Computed values

Compound; Symmetry; System; Functional; Remark; Electron band mass [m0]; expt.
TiSiO4; P2; under biaxial strain of -1.5% in the (001) plane, other dimensions fixed; PBEsol; doubtful; 5.31; -
Sn3GeO8; C2/m; -; PBEsol; doubtful: the gap is so narrow that the bands may be inverted; 0.14; -
NiWO4; P2/c; +1.5% biaxial strain in the (001) plane, other dimensions held; PW91; -; 1.03; -
lanthanum scandium indium nitride LaSc4InN6; C2/m; -; r2SCAN; -; 0.46; -
calcium titanium zirconium oxide Ca2TiZrO6; P4/mmm; -; r2SCAN; -; 0.64; -
AlIn3PSb3; R3m; -; PBEsol; doubtful: the gap is so narrow that the bands may be inverted; 0.03; -
NaLaHfZrO6; F-43m; -; PBE; -; 3.13; -
Cd2GeSiO6; R3; -; r2SCAN; -; 0.27; -
orthorhombic BaH2; -; -; optB88-vdW; -; 0.62; -
tantalum niobium oxide TaNbO5; P21/m; +1.12% shear, axes [100] and [010]; PBEsol; -; 0.56; -
barium strontium titanium oxide Ba2SrTi3O9; Pm; biaxial ε∥ = +2.4%, (001) plane; r2SCAN; -; 0.69; -
Mg2InGa3O8; R-3m; +1.6% biaxial strain in the (0001) plane; r2SCAN; -; 0.29; -
GeSiO4; Cmmm; at 4 GPa; PBE; -; 0.33; -
strontium hafnium titanium oxide Sr2HfTiO6; P4/mmm; ε = +3% along [100], all other strain components zero; PBE; -; 0.63; -
lithium lanthanum gold oxide LiLa4AuO8; Cmmm; under uniaxial strain of +3% in the [001] direction; PBE; -; 1.23; -
bronze-phase TiO2; -; ε = +2% along [010], all other strain components zero; PBE; -; 2.23; unstrained TiO2 (anatase, I41/amd): electron mass = 1 m_e (single crystal)
tungsten oxide WO3; P21/c; -; PBEsol; -; 0.66; -
gold rhenium oxide AuReO4; I41/a; -; PBEsol; doubtful: it relaxed to a cell whose proportions differ from the given one's by over 8%; 0.61; -
MgZn4O5; R-3m; +2.25% shear strain between [0001] and [11-20]; PBE+D3(BJ); -; 0.20; -
SnZn3O4; P3m1; -; SCAN; -; 0.51; -
indium gallium aluminum arsenide In2GaAl2As5; Imm2; -; PBEsol; -; 0.04; -
LaBaAlTiO6; F-43m; cell parameters taken from LaPbAlTiO6; SCAN; doubtful; 1.51; -
α-NaS; P-62m; -; PBE; -; 0.38; -
Ga3AlP3As; Cm; +3% biaxial strain in the (010) plane; PBEsol; doubtful; 0.20; -